DFT results

clean α-Al2O3(0001) surface, surface O atom (bonded to 3 Al, and to Si of the adsorbate; 0.1 Å below the adsorbate-free surface's top heavy atom; one of 2 alike) beside reacted trisilylamine (split into H8NSi3 (on Al and O) and H (on Al)), at a coverage of 0.73/nm² by HSE06 ΔSCF on r2SCAN+rVV10 geometries (remark: its lab check passed, but had no case like this; other products may be lower) => O 1s binding energy (referenced to the vacuum level of the adsorbate-free surface, calibrated to one measured line) 536.30 eV, O 1s core-level shift with respect to the substrate line 1.06 eV
α-cristobalite SiO2(101) with 4.9 single silanols per nm², surface O atom (bonded to H and Si, and to Ga of the adsorbate; 0.1 Å below the adsorbate-free surface's top heavy atom) beside the adsorbed product of the step O-GaMe2* + H2O → O-GaMe(OH)* + CH4 (earlier: GaMe3 binds at O-H and loses Me as CH4), coverage 0.61 per nm² by HSE06 ΔSCF on r2SCAN+rVV10 geometries (remark: its lab check passed, but had no case like this; the product may have lower forms) => O 1s binding energy (referenced to the vacuum level of the adsorbate-free surface, calibrated to one measured line) 539.56 eV, O 1s core-level shift with respect to the substrate line 1.61 eV
bare monoclinic HfO2(-111), surface O atom (bonded to Hf, and to Cl of the adsorbate; 1.2 Å above the adsorbate-free surface's top heavy atom) beside reacted ClF3 (split into ClF (on O) and 2 × F (on Hf)), coverage 0.76 per nm² by PBEsol ΔSCF on r2SCAN+rVV10 geometries (remark: its lab check passed, but had no case like this; other products may be lower; less sure, as electrons probably drifted into a level that the hole pulls down) => O 1s binding energy (referenced to the vacuum level of the adsorbate-free surface, calibrated to one measured line) 538.76 eV, O 1s core-level shift with respect to the substrate line 3.10 eV